When cadmium polonide (110) (F-43m) (7.1-Å-thick slab) is calculated with N12-SX, the calculated band gap is 1.54 eV. We ran DFT (LDA) on Pb2Mg2Se3Te (010) (P1) (10.4-Å-thick slab) (remark: doubtful: the cell's symmetry or starting geometry may have kept it from a lower structure) and found that its electron affinity is 4.06 eV. We ran DFT-r2SCAN on a neutral Sb-on-Ga antisite in GaAl3Sb4 (I-42m) (32-atom cell) and found that its mean outward shift of the defect site's first shell of neighbours is 0.259 Å and its largest shift of a host atom is 0.263 Å. We ran DFT-r2SCAN on Sc3Te2S2 (010) (C2/m) (9.4-Å-thick slab) and found that its surface energy is 0.74 J/m².